Within r2SCAN+U, Li$_{11}$Mn$_{12}$B$_{12}$O$_{36}$ (P1, triclinic) (remark: the magnetic order is undecided) is found to have a net magnetization of 0.01 Bohr magnetons per atom.

Li2ThN2 (P-3m1) was studied in DFT (r2SCAN), where its net magnetization equals 0.00 Bohr magnetons per atom.

Within DFT (r2SCAN), the Li-Pr-Sn compound LiPr$_{4}$Sn$_{8}$ (Pmm2, orthorhombic) (remark: 4f moments left out) is found to have a net magnetization of 0.00 Bohr magnetons per atom.

CaCoF$_{6}$ (calcium cobalt fluoride) (P$\bar{1}$, triclinic) was studied in r2SCAN+U (remark: the magnetic order is undecided), where its net magnetization equals 0.00 Bohr magnetons per atom.

Within r2SCAN+U, Ni$_{4}$P$_{3}$O$_{12}$ (I$\bar{4}$2d, tetragonal) (remark: the magnetic order is undecided) is found to have a net magnetization of 0.37 Bohr magnetons per atom.

Within DFT (PBEsol), Zr3V4Fe2 (P-1) (remark: the magnetic order is undecided) is found to have a net magnetization of 0.04 Bohr magnetons per atom.

Within r2SCAN+U, Cs$_{2}$VF$_{5}$ (cesium vanadium fluoride) (P4/mmm, tetragonal) is found to have a net magnetization of 0.00 Bohr magnetons per atom.

Ca$_{2}$MgC$_{3}$O$_{9}$ (P31c, trigonal) was studied in DFT (r2SCAN), where its net magnetization equals 0.00 Bohr magnetons per atom.

Within r2SCAN+rVV10, Ti4NbTe8 (Cm) (remark: the magnetic order is undecided) is found to have a net magnetization of 0.21 Bohr magnetons per atom.

Cr5O12 (Pbcn) was studied in r2SCAN+U, where its net magnetization equals 0.00 Bohr magnetons per atom.

Within DFT (r2SCAN), the Y-Ni-Ga compound YNiGa (Pnma, orthorhombic) is found to have a net magnetization of 0.00 Bohr magnetons per atom.

HfMoN$_{2}$ (hafnium molybdenum nitride) (P4/mmm, tetragonal) was studied in DFT (r2SCAN), where its net magnetization equals 0.00 Bohr magnetons per atom.

Ag$_{3}$PS$_{4}$ (silver thiophosphate) (Pmn2$_{1}$, orthorhombic) was studied in hybrid DFT (HSE06), where its net magnetization equals 0.00 Bohr magnetons per atom.

the Sc-Mn-Fe compound Sc$_{2}$Mn$_{3}$Fe (Cmcm, orthorhombic) was studied in DFT (r2SCAN) (remark: the magnetic order is undecided), where its net magnetization equals 0.58 Bohr magnetons per atom.

Ba$_{3}$V$_{2}$O$_{7}$ (barium vanadium oxide) (I4/mmm, tetragonal) was studied in DFT (r2SCAN) (remark: the magnetic order is undecided), where its net magnetization equals 0.17 Bohr magnetons per atom.

TlAsO$_{2}$ (Pbcm, orthorhombic) was studied in DFT (r2SCAN), where its net magnetization equals 0.00 Bohr magnetons per atom.